1. Nb4N3 (I4/mmm, no. 139), interstitial chlorine diffusion, on the way Cl takes a site of N and pushes that atom out, at the highest saddle for diffusion in three dimensions, Cl next to 4 Nb and 2 N, host Nb/N displaced off the lattice sites: DFT-r2SCAN (remark: rough, from a coarse k-mesh) relaxation volume ΔV_rel 20.6 Å³
2. wurtzite gallium(III) nitride (P63mc, no. 186), As_N-Zn_Ga associate, lowest formation energy configuration for each q: DD-r²SCAN (remark: the spin is unsure; not checked against measurements) relaxation volume of the defect with charge +1, electron chemical potential at the VBM 16.4 Å³, Ω_rel for q = +1 with E_F at the conduction-band minimum 22.4 Å³, slope of defect formation energy vs. (001) biaxial tensile strain, charge state +1, Fermi level at VBM -270 meV/%, strain derivative of the defect formation energy for uniaxial stress along [100] (tensile strain positive), charge state +1, E_F at the VBM, minimum over defect orientations -147 meV/%, max ∂E_form/∂ε for [100] uniaxial stress, tension positive, maximum taken over orientations, charge state q = +1, ε_F = VBM -63 meV/%
3. alpha-aluminium oxide, Hf_Al-Mg_Al associate, lowest formation energy configuration for each q: DD-r²SCAN (remark: not checked against measurements) relaxation volume of the defect with charge -1, electron chemical potential at the VBM 16.1 Å³, Ω_rel for q = -1 with E_F at the conduction-band minimum 8.0 Å³
4. monoclinic ZrO2 (P21/c), Mg on Zr's site next to Nb on Zr's site, in its lowest form at each charge: DFT-HSE06 (remark: the pair may not be bound; not checked against measurements) relaxation volume of the defect with charge -3, electron chemical potential at the VBM 2.1 Å³, Ω_rel for q = -3 with E_F at the conduction-band minimum 3.8 Å³
5. quartz (silicon dioxide) (P3221, no. 154), S_O-V_O associate, lowest formation energy configuration for each q: DFT-HSE06 (remark: not checked against measurements) defect relaxation volume for q = 0 10.2 Å³, strain derivative of the formation energy in charge state 0 under tensile biaxial strain in the (001) plane -40 meV/%, lowest slope of formation energy vs. tensile strain among defect orientations, uniaxial stress along [100], charge 0 -62 meV/%, strain derivative of the defect formation energy for uniaxial stress along [100] (tensile strain positive), charge state 0, maximum over defect orientations 20 meV/%
6. 4H-carborundum (P63mc, no. 186), S_C-V_C associate, lowest formation energy configuration for each q: DD-r²SCAN (remark: not checked against measurements) defect relaxation volume for q = 0 8.4 Å³, strain derivative of the formation energy in charge state 0 under tensile biaxial strain in the (001) plane -143 meV/%, lowest slope of formation energy vs. tensile strain among defect orientations, uniaxial stress along [100], charge 0 -181 meV/%, strain derivative of the defect formation energy for uniaxial stress along [100] (tensile strain positive), charge state 0, maximum over defect orientations 57 meV/%
7. tantalum mononitride (P-6m2, no. 187), I_i, lowest-energy I defect, I replaces N by kick-out, CN = 4 N + 6 Ta, off-lattice displacement of host N: DFT-r2SCAN (remark: rough, from a coarse k-mesh) relaxation volume ΔV_rel 31.3 Å³
8. w-aluminium nitride, Ga_Al-N_i associate, lowest formation energy configuration for each q: DD-r²SCAN (remark: not checked against measurements) relaxation volume of the defect with charge +3, electron chemical potential at the VBM 16.3 Å³, Ω_rel for q = +3 with E_F at the conduction-band minimum 37.4 Å³, slope of defect formation energy vs. (001) biaxial tensile strain, charge state +3, Fermi level at VBM -65 meV/%, strain derivative of the defect formation energy for uniaxial stress along [100] (tensile strain positive), charge state +3, E_F at the VBM, minimum over defect orientations -27 meV/%, max ∂E_form/∂ε for [100] uniaxial stress, tension positive, maximum taken over orientations, charge state q = +3, ε_F = VBM -16 meV/%
9. ordered Hf0.5Zr0.5O2 (Pc, no. 7), C_O-Y_Hf associate, alloy with ordered site occupancies, energetically preferred defect structure taken separately for each charge: DFT-HSE06 (remark: the pair may not be bound; not checked against measurements) relaxation volume of the defect with charge -2, electron chemical potential at the VBM 13.5 Å³, Ω_rel for q = -2 with E_F at the conduction-band minimum 10.0 Å³
10. diamond-cubic germanium (Fd-3m, no. 227), V_Ge-F_i associate, lowest formation energy configuration for each q: DFT-r2SCAN relaxation volume of the defect with charge +1, electron chemical potential at the VBM -1.2 Å³, Ω_rel for q = +1 with E_F at the conduction-band minimum 6.3 Å³, minimum dE_f/dε over defect orientations for biaxial tensile strain in the (001) plane, q = +1, E_F at the VBM -25 meV/%, largest (most positive) strain derivative of the formation energy among defect orientations, (001) biaxial tension, charge state +1, Fermi level at the valence band maximum 72 meV/%, strain derivative of the defect formation energy for uniaxial stress along [110] (tensile strain positive), charge state +1, E_F at the VBM, minimum over defect orientations -47 meV/%, max ∂E_form/∂ε for [110] uniaxial stress, tension positive, maximum taken over orientations, charge state q = +1, ε_F = VBM 80 meV/%
11. c-elemental silicon, Al_Si-S_Si associate, lowest formation energy configuration for each q: DFT-HSE06 relaxation volume of the defect with charge +1, electron chemical potential at the VBM 3.6 Å³, Ω_rel for q = +1 with E_F at the conduction-band minimum 0.7 Å³, slope of defect formation energy vs. (001) biaxial tensile strain, charge state +1, Fermi level at VBM -28 meV/%, strain derivative of the defect formation energy for uniaxial stress along [110] (tensile strain positive), charge state +1, E_F at the VBM, minimum over defect orientations -16 meV/%, max ∂E_form/∂ε for [110] uniaxial stress, tension positive, maximum taken over orientations, charge state q = +1, ε_F = VBM -10 meV/%
12. rutile SnO2 (P42/mnm), F on O's site next to In on Sn's site, in its lowest form at each charge: HSEsol (remark: not checked against measurements) defect relaxation volume for q = 0 4.3 Å³, strain derivative of the formation energy in charge state 0 under tensile biaxial strain in the (001) plane -62 meV/%, strain derivative of the defect formation energy under uniaxial tension along [100], charge state 0 -12 meV/%
13. zinc-blende gallium(III) phosphide (F-43m, no. 216), C_i, ground-state configuration along the migration path: DFT-PBEsol (remark: not checked against measurements) relaxation volume of the defect with charge +2, electron chemical potential at the VBM 14.4 Å³, Ω_rel for q = +2 with E_F at the conduction-band minimum 7.7 Å³
14. BN (F-43m), Mg on B's site next to a vacancy of N, in its lowest form at each charge: DFT-HSE06 (remark: not checked against measurements) relaxation volume of the defect with charge +1, electron chemical potential at the VBM 7.7 Å³, Ω_rel for q = +1 with E_F at the conduction-band minimum 8.2 Å³, slope of defect formation energy vs. (001) biaxial tensile strain, charge state +1, Fermi level at VBM -302 meV/%, strain derivative of the defect formation energy for uniaxial stress along [110] (tensile strain positive), charge state +1, E_F at the VBM, minimum over defect orientations -190 meV/%, max ∂E_form/∂ε for [110] uniaxial stress, tension positive, maximum taken over orientations, charge state q = +1, ε_F = VBM -115 meV/%
15. Al3Hf (I4/mmm), interstitial N next to a vacancy of Al, vacancy on the 4d Al site, in a hole beside the vacant site, D022 structure: DFT-r2SCAN defect relaxation volume (256-site supercell) 4.4 Å³, d_min(defect–Al) 1.97 angstrom, separation between the N defect and the vacancy center 2.40 angstrom, Bader charge of the N defect atom -2.38 e
16. dicopper oxide (Pn-3m, no. 224), Cl_O-Na_Cu associate, lowest formation energy configuration for each q: DD-r²SCAN (remark: not checked against measurements) relaxation volume of the defect with charge +1, electron chemical potential at the VBM 25.8 Å³, Ω_rel for q = +1 with E_F at the conduction-band minimum 29.1 Å³, minimum dE_f/dε over defect orientations for biaxial tensile strain in the (001) plane, q = +1, E_F at the VBM -53 meV/%, largest (most positive) strain derivative of the formation energy among defect orientations, (001) biaxial tension, charge state +1, Fermi level at the valence band maximum -47 meV/%, strain derivative of the defect formation energy for uniaxial stress along [110] (tensile strain positive), charge state +1, E_F at the VBM, minimum over defect orientations -23 meV/%, max ∂E_form/∂ε for [110] uniaxial stress, tension positive, maximum taken over orientations, charge state q = +1, ε_F = VBM -7 meV/%